First-principles data

crystal, symmetry, system, functional, E(lowest unoccupied d) − E_CBM (G₀W₀/HSE06) [eV]
NiTeO4, Pnc2, start: HSE06, spin-polarised G0W0@HSE06, 3.17
Mn3HF5, Pmn21, start: HSE06, spin-polarised G0W0@HSE06, 0.06
F6FeMn, #2, start: HSE06, spin-polarised G0W0@HSE06, 0.00